Simulation summary

formula	symmetry	case	theory	remark	result
orthorhombic Al3Ni	Pnma, no. 62	Al_Ni	LAK + defect scattering theory	not checked against measurements	residual resistivity in the dilute limit (averaged over directions) 13.0 μΩ cm per at.%
hexagonal Pd2Si	P-62m, no. 189	V_Si, Si 2c site	r²SCAN + defect scattering theory	not checked against measurements; the crystal distorts easily, so it may depend on the cell; a host atom left its site as it relaxed; may depend on the cell's size	residual resistivity in the dilute limit (averaged over directions) 49.0 μΩ cm per at.%; residual resistivity in the dilute limit (along a) 58.6 μΩ cm per at.%; residual resistivity in the dilute limit (along c) 29.9 μΩ cm per at.%
orthorhombic RhSi	Pnma, no. 62	hydrogen displaced off-center from the rhodium lattice site	LAK + defect scattering theory	not checked against measurements; only the initial slope, as a whole at.% may add far less	residual resistivity in the dilute limit (averaged over directions) 156 μΩ cm per at.%
cubic Ir	Fm-3m, no. 225	S_i	LAK + defect scattering theory	spin-orbit coupling would change it	residual resistivity in the dilute limit 5.27 μΩ cm per at.%